DFT results

Compound	Symmetry	Method	Formation energy [eV per atom]
Ni<sub>3</sub>K<sub>2</sub>Cs<sub>2</sub>F<sub>10</sub>	I4/mmm	r²SCAN+rVV10	-2.70
Lu2Co2Ga	Immm	PBEsol	-0.47